HSE06 ΔSCF on r²SCAN+rVV10 geometries run on amorphous HfO₂ with 6.7 OH groups/nm², surface O atom (bonded to H and Hf, and to Hf of the adsorbate; donating an H bond to O; level with the adsorbate-free surface's top heavy atom) beside intact adsorbed Hf(NMe2)4, adsorbate coverage of 0.84 per nm² (remark: its lab check passed, but had no case like this; one small patch, and a learned potential made the glass; at best metastable, as a reacted form is lower; a bond of the surface opens) finished: core-level O 1s binding energy (from the vacuum level of the adsorbate-free surface, calibrated to one measured line) = 535.47 eV, core-level O 1s binding-energy shift (relative to the substrate's own line) = 1.12 eV
r²SCAN ΔSCF on r²SCAN+rVV10 geometries run on dried a-SiO₂ with strained, exposed Si atoms and 1.4 free OH groups per nm², surface O atom (bonded to Si, and to Zr of the adsorbate; 0.6 Å below the adsorbate-free surface's top heavy atom) beside reacted Zr(NEtMe)4 (split into C9H24N3Zr (on O and Si) and C3H8N (on Si)), adsorbate coverage of 0.69 per nm² (remark: its lab check passed, but had no case like this; one small patch, and a learned potential made the glass; the surface is metastable, as it has a lower form; other products may be lower) finished: core-level O 1s binding energy (from the vacuum level of the adsorbate-free surface, calibrated to one measured line) = 535.90 eV, core-level O 1s binding-energy shift (relative to the substrate's own line) = -2.27 eV, initial-state part of the O 1s shift (relative to the substrate's own line) = -1.35 eV, final-state (screening) part of the O 1s shift (relative to the substrate's own line) = -0.92 eV